Nb$_4$Pd$_4$Pt$_3$ (space group No. 12); r²SCAN; states at the Fermi level per eV per atom of its element (Nb 4d) 0.85; states at the Fermi level per eV per atom of its element (Pd 4d) 0.22; states at the Fermi level per eV per atom of its element (Pt 5d) 0.28
BiMoO4 (space group Pnc2); HSE06; calculated band gap 1.32 eV
La6Ag2AuC (space group P21/c); r²SCAN; field gradient Vzz (Ag) 8.32 ×10²¹ V/m²; field gradient's asymmetry (Ag) 0.86; field gradient Vzz (C) 0.24 ×10²¹ V/m²; field gradient's asymmetry (C) 0.53
La$_2$Au$_4$GaAl$_3$ (space group No. 115); r²SCAN; resistivity times mean free path along worst axis 23.6 ×10⁻¹⁶ Ω m²